formula, symmetry, method, magnetic moment per atom [μB per atom]
Y3Te2, R-3m, r²SCAN+rVV10, 0.00